DFT results

r2SCAN+rVV10 run on WF6 adsorbed on hydroxylated monoclinic HfO2(-111), with 2.3 terminal OH, 2.3 bridging OH and 2.3 H2O per nm², coverage 0.76 per nm², intact (remark: a bond of the surface opens) finished: closest bonding distance of adsorbate F to surface Hf = 2.11 Å, closest bonding distance of adsorbate W to surface O = 1.95 Å, shortest donor-H-to-acceptor distance in O-H···F hydrogen bonds from the surface = 1.88 Å, largest change in W–F bond distance upon adsorption = 0.278 Å